Computed values

## Fr2NiVS4 (Fddd)
r2SCAN+rVV10 shifted to the HSE06 gap results
calculated absorption onset energy minus bandgap: 0.04 eV
energy at which direct absorption first reaches 10 per micrometre: 2.86 eV
direct-transition absorption coefficient α(589 nm): 7.9 per μm
η_max of an ideal 0.5 μm thick solar cell (direct transitions only): 19.5 %

## Hf6CoCu (I4/mmm)
r2SCAN results
compression modulus: 120 GPa

## V3RhIr2 (P4/mmm)
r2SCAN results
plasma frequency: 5.97 eV
rms band velocity at the Fermi level: 4.66 ×10⁵ m/s
ρ_0 × λ: 6.95 ×10⁻¹⁶ Ω m²
lowest plasma frequency ω_p: 5.10 eV
largest intraband plasma frequency: 6.36 eV
figure of merit ρλ along the optimal transport axis: 6.04 ×10⁻¹⁶ Ω m²

## Ca2InGe (P2_1/m)
r2SCAN results
compression modulus: 43 GPa